{"compound": "Al₄Ga₂N₃P₃", "space_group": "Cm, #8", "method": "HSE06 hybrid DFT", "theoretical widest gap near the Fermi level [eV]": 1.084, "theoretical gap between filled and empty levels [eV]": 1.084}
{"compound": "GePd₉Ti₂", "space_group": "P4/mmm, #123", "system": "Zn dopant on a Pd site (Zn_Pd) (site 3 of 4), 1 of 36 replaced", "method": "r2SCAN meta-GGA", "density of states within about 0.4 eV of the Fermi level [states/eV per atom]": 0.458}
{"compound": "Li₂PdSb", "space_group": "F4̄3m, #216", "system": "neutral Li vacancy (V_Li) (next to 4 Li and 4 Sb), 32 atoms per supercell", "method": "vdW-DF3-opt1", "density of states within about 0.4 eV of the Fermi level [states/eV per atom]": 0.340}
{"compound": "CaAuBi2", "space_group": "P4/nmm", "method": "r2SCAN-L", "remark": "doubtful: it includes the strain energy of another functional's geometry", "energy of formation [eV/atom]": -0.45}